Computed values

formula; symmetry; case; method; result
Sc4In3AlN8; R3m; Hf substituting for Sc (site 1 of 4), 25% Hf; DFT-r2SCAN; theoretical HOMO-LUMO gap 0.000 eV
Th2S3-type dititanium trioxide; -; Hf at the Ti position (Hf_Ti) (site 2 of 2), 1 in 16; DFT-PBEsol; theoretical HOMO-LUMO gap 0.054 eV
WMo₃S₂Te₆; P3m1; -; rev-vdW-DF2; theoretical HOMO-LUMO gap 0.000 eV
SnGe₃SeTe₃; Cm; Al at the Ge position (Al_Ge) (site 3 of 3), 1 in 18; DFT-r2SCAN; theoretical HOMO-LUMO gap 0.000 eV
zirconium pentatelluride; Cmcm; Sn at the Zr position (Sn_Zr), 1 in 6; optB86b-vdW; theoretical HOMO-LUMO gap 0.000 eV
TaNb₅As₂P₄; P1; neutral As antisite on the Nb site (As_Nb) (site 3 of 5), 48-atom cell; HISS; theoretical HOMO-LUMO gap 0.000 eV
SrAl₂As₂; P6₃/mmc; neutral As vacancy (V_As), 40-atom cell; DFT-HSE06; theoretical HOMO-LUMO gap 0.000 eV
In3PAsSb; P-4m2; neutral P vacancy (site 1 of 2), 24-atom cell; DFT-PBEsol; theoretical HOMO-LUMO gap 0.000 eV
In₅GaSb₆; Cm; Te at the Sb position (Te_Sb) (site 4 of 6), 1 in 18; DFT (LDA); theoretical HOMO-LUMO gap 0.000 eV
Bi₃Te₂S; P3̄m1; Zn at the Bi position (Zn_Bi) (next to 3 S), 1 in 18; r²SCAN+D3(BJ); theoretical HOMO-LUMO gap 0.000 eV
ZnSnPSb; I2₁2₁2₁; In at the Sn position (In_Sn), 1 in 8; DFT-PBEsol; theoretical HOMO-LUMO gap 0.000 eV
Zn2Sn2AsSb3; C2; Se substituting for Sb (site 1 of 2), 1 in 12; DFT-HSE06; theoretical HOMO-LUMO gap 0.000 eV
KNa2SbCl6; R3; neutral K interstitial, 30-atom cell; DSH; "theoretical HOMO-LUMO gap 3.291 eV; total spin moment per cell 1 μB; maximum local spin moment 0.424 μB"
CdZn₆Te₇; R3m; Cl at the Te position (Cl_Te) (site 6 of 7), 14.3% Cl; DFT-PBEsol; theoretical HOMO-LUMO gap 0.000 eV
2H-WTe2; P63/mmc; Ru substituting for W, 25% Ru; DFT-HSE06; theoretical HOMO-LUMO gap 0.000 eV
Rb₂KRhCl₆; P3̄m1; S at the Cl position (S_Cl), 1 in 18; DFT-PBEsol; theoretical HOMO-LUMO gap 0.120 eV